hybrid DFT (HSE06) predicts that Br$_6$CaNaSc (No. 163) has a calculated energy band gap of 4.49 eV.

hybrid DFT (HSE06) predicts that CuF$_9$Pd$_2$Rb$_3$ (No. 12) has a calculated energy band gap of 3.13 eV.

hybrid DFT (HSE06) predicts that C$_6$H$_8$CuIN$_2$ (No. 14) has a calculated energy band gap of 1.78 eV.

hybrid DFT (HSE06) gives AuIrZn (No. 129) a calculated energy band gap of 0.00 eV.

hybrid DFT (HSE06) predicts that CaLi$_4$Sb$_4$Sr$_2$ (No. 71) has a calculated energy band gap of 0.00 eV.

hybrid DFT (HSE06) predicts that Mn$_2$Se$_4$Ta (No. 2) has a calculated energy band gap of 0.40 eV.

r2SCAN+U gives Co6(P3O10)(P2O7)2 (P21/m) a calculated energy band gap of 0.00 eV.

hybrid DFT (HSE06) predicts that GeS$_4$Se$_4$V$_4$ (No. 216) has a calculated energy band gap of 0.00 eV.

hybrid DFT (HSE06) gives monoclinic Pb2UTeO8 (P2_1/c) a calculated energy band gap of 3.49 eV.

r2SCAN+rVV10 gives CsLi2BiI6 (R-3) a calculated energy band gap of 3.30 eV.

hybrid DFT (HSE06) gives Ce$_3$N$_6$Ta$_2$ (No. 139) a calculated energy band gap of 0.00 eV.

hybrid DFT (HSE06) predicts that CsMnS$_4$U (No. 11) has a calculated energy band gap of 0.00 eV.

r2SCAN+rVV10 gives FrSe$_2$U (No. 194) a calculated energy band gap of 0.00 eV.

hybrid DFT (HSE06) predicts that AmLi$_3$MnN$_3$ (No. 148) has a calculated energy band gap of 0.58 eV.

hybrid DFT (HSE06) predicts that Br$_8$RbV$_2$ (No. 2) has a calculated energy band gap of 0.40 eV.

hybrid DFT (HSE06) gives Li$_2$Nb$_2$O$_7$Sr (No. 63) a calculated energy band gap of 3.18 eV.